Calculated properties

Within r²SCAN, an In atom (neighbours O at 2.02, 2.16, 2.20 and 2.38 Å; nearest metal In at 3.11 Å; 2.03 Å from the defect) with the most spin in its sphere at an O vacancy (charge +1; the missing O was bonded to 3 In and 1 Zn; nearest metals In at 1.6 Å, In at 2.0 Å, In at 2.8 Å, Zn at 2.8 Å and Zn at 3.3 Å) in amorphous InGaZnO4 of low density (5.24 g/cm³) (remark: a learned potential made the glass; this form is never the stable one in HSE06) is found to have an atomic s spin population ρs in the PAW sphere of 0.062 electrons, a p-orbital spin population in the atom's PAW sphere of 0.059 electrons and a d-orbital spin population in the atom's PAW sphere of 0.008 electrons.